G0W0 from r2SCAN predicts that rhombohedral YRbO$_2$ (space group No. 166) has a computed excess of the least direct gap over the band gap by G0W0, before the exciton of 0.18 eV.

G0W0 from r2SCAN predicts that vlasovite (ZrNa$_2$Si$_4$O$_{11}$) (space group No. 15) has a computed excess of the least direct gap over the band gap by G0W0, before the exciton of 0.07 eV.

G0W0 from r2SCAN predicts that orthorhombic CsPH$_2$ (space group No. 38) has a computed excess of the least direct gap over the band gap by G0W0, before the exciton of 0.30 eV.

G0W0 from r2SCAN gives alpha-quartz-type boron phosphate a computed excess of the least direct gap over the band gap by G0W0, before the exciton of 0.14 eV.

G0W0 from r2SCAN predicts that vacancy-ordered double perovskite cesium hafnium bromide (space group No. 225) has a computed excess of the least direct gap over the band gap by G0W0, before the exciton of 0.02 eV.

G0W0 from r2SCAN predicts that cubic MgI$_2$ (magnesium iodide) (space group No. 227) has a computed excess of the least direct gap over the band gap by G0W0, before the exciton of 0.00 eV.

G0W0 from r2SCAN gives tetragonal ZrBaN$_2$ (space group No. 129) a computed excess of the least direct gap over the band gap by G0W0, before the exciton of 0.00 eV.

G0W0 from r2SCAN gives KTcCl3 (space group C2/c) a computed excess of the least direct gap over the band gap by G0W0, before the exciton of 0.00 eV.

G0W0 from r2SCAN predicts that orthorhombic InCs$_2$Cl$_5$ (space group No. 63) has a computed excess of the least direct gap over the band gap by G0W0, before the exciton of 0.04 eV.

G0W0 from r2SCAN predicts that tetragonal Na$_3$TaS$_4$ (sodium tetrathiotantalate) (space group No. 114) has a computed excess of the least direct gap over the band gap by G0W0, before the exciton of 0.00 eV.

G0W0 from r2SCAN gives tetragonal MgGa$_2$S$_4$ (magnesium thiogallate) (space group No. 82) a computed excess of the least direct gap over the band gap by G0W0, before the exciton of 0.00 eV.

G0W0 from r2SCAN predicts that orthorhombic Al$_2$YLuO$_6$ (space group No. 31) has a computed excess of the least direct gap over the band gap by G0W0, before the exciton of 0.05 eV.

G0W0 from r2SCAN predicts that rhombohedral AlAcF$_6$ (space group No. 166) has a computed excess of the least direct gap over the band gap by G0W0, before the exciton of 0.00 eV.

G0W0 from r2SCAN predicts that triclinic Tl$_4$TeO$_5$ (space group No. 2) has a computed excess of the least direct gap over the band gap by G0W0, before the exciton of 0.11 eV.

G0W0 from r2SCAN predicts that Cs2TiBr6 (space group Fm-3m) has a computed excess of the least direct gap over the band gap by G0W0, before the exciton of 0.02 eV.

G0W0 from r2SCAN gives KMgCl3 (space group P4/mbm) a computed excess of the least direct gap over the band gap by G0W0, before the exciton of 0.29 eV.

G0W0 from r2SCAN predicts that tetragonal AgCsH$_2$ (space group No. 122) has a computed excess of the least direct gap over the band gap by G0W0, before the exciton of 0.00 eV.

G0W0 from r2SCAN predicts that triclinic Ga$_4$Sr$_3$O$_9$ (space group No. 2) has a computed excess of the least direct gap over the band gap by G0W0, before the exciton of 0.06 eV.

G0W0 from r2SCAN gives triclinic KHSeO$_3$ (potassium hydrogen selenite) (space group No. 2) a computed excess of the least direct gap over the band gap by G0W0, before the exciton of 0.20 eV.

G0W0 from r2SCAN gives MgSO4 (space group Cmcm) a computed excess of the least direct gap over the band gap by G0W0, before the exciton of 0.08 eV.

G0W0 from r2SCAN predicts that rhombohedral Lu$_3$SeSF$_5$ (space group No. 160) has a computed excess of the least direct gap over the band gap by G0W0, before the exciton of 0.00 eV.

G0W0 from r2SCAN gives rhombohedral TiLi$_2$Cl$_6$ (space group No. 148) a computed excess of the least direct gap over the band gap by G0W0, before the exciton of 0.03 eV.

G0W0 from r2SCAN predicts that monoclinic AlPO$_4$ (aluminium phosphate) (space group No. 5) has a computed excess of the least direct gap over the band gap by G0W0, before the exciton of 0.05 eV.

G0W0 from r2SCAN predicts that monoclinic BeBaSi$_2$O$_6$ (space group No. 4) has a computed excess of the least direct gap over the band gap by G0W0, before the exciton of 0.04 eV.

G0W0 from r2SCAN predicts that ilmenite cadmium titanate has a computed excess of the least direct gap over the band gap by G0W0, before the exciton of 0.11 eV.

G0W0 from r2SCAN gives orthorhombic NaGeCl$_3$ (space group No. 62) a computed excess of the least direct gap over the band gap by G0W0, before the exciton of 0.06 eV.

G0W0 from r2SCAN predicts that LiBO2 (space group P212121) has a computed excess of the least direct gap over the band gap by G0W0, before the exciton of 0.20 eV.

G0W0 from r2SCAN gives monoclinic MgY$_2$GeO$_6$ (space group No. 14) a computed excess of the least direct gap over the band gap by G0W0, before the exciton of 0.00 eV.

G0W0 from r2SCAN gives NaSrBr3 (space group R-3) a computed excess of the least direct gap over the band gap by G0W0, before the exciton of 0.00 eV.

G0W0 from r2SCAN gives hexagonal Ta$_6$Ba$_3$Si$_4$O$_{26}$ (space group No. 189) a computed excess of the least direct gap over the band gap by G0W0, before the exciton of 0.00 eV.

G0W0 from r2SCAN predicts that trigonal SnHf$_2$Ba$_3$O$_9$ (space group No. 164) has a computed excess of the least direct gap over the band gap by G0W0, before the exciton of 0.22 eV.

G0W0 from r2SCAN predicts that rhombohedral NaSH (sodium hydrogen sulfide) (space group No. 160) has a computed excess of the least direct gap over the band gap by G0W0, before the exciton of 0.00 eV.